[HSE06-D3(BJ)//r2SCAN+rVV10] hydroxylated (101) face of α-cristobalite (SiO2) bearing 4.9 Q³ silanols per nm², etch step (*O)2SnF2 + HF(g) + H2O(g) → (*O)SnF3···*OH + H2O(g) (HF adding across the Sn-O back bond, with H2O as the proton's relay; once the site has reacted with 1 HF; Sn in place of the reacting Si atom; the site also has a dative bond to *OH), simulation cell of 1.63 nm² (remark: r2SCAN+rVV10 missed its lab check on barriers; a barrierless path may exist; a higher saddle may lie on the way; the saddle covers only a later part of the step): activation barrier (from the start of the path) = 0.47 eV, transition-state energy (relative to the separated reactants) = -1.12 eV, overall barrier (largest rise from any state to a later one, desorption included) = 0.88 eV